First-principles data

## the reaction Mo(PF3)6* → Mo(PF3)5* + PF3* on Mo(110) precovered with 8.0 CO per nm², 1.75 nm² cell
rev-vdW-DF2 results
Mo-P distance in the transition state (breaking bond): 3.75 Å
magnitude of the transition state's imaginary frequency (rigid slab): 31 cm-1
net Bader charge on the adsorbate in the transition state: -0.01 e
zero-point correction to the forward barrier: -0.05 eV

## C<sub>2</sub>H<sub>5</sub> on CH<sub>2</sub>CHCH<sub>2</sub>/Rh(111) at a precoverage of 3.0 CH<sub>2</sub>CHCH<sub>2</sub>/nm², 1.01 nm² cell
rev-vdW-DF2 results
net Bader charge on the adsorbate: -0.16 e
work function change on adsorption: 0.02 eV
highest harmonic wavenumber of the adsorbate: 2987 cm-1